DFT results

Q: What does r2SCAN give for Mn8CoNi9Al18 (space group C2/m)?
A: The heat of formation is -0.49 eV per atom.

Q: What does r2SCAN give for ZnZrN2(211) surface (space group I4_1/amd, No. 141)?
A: The surface energy is 1.34 J/m^2.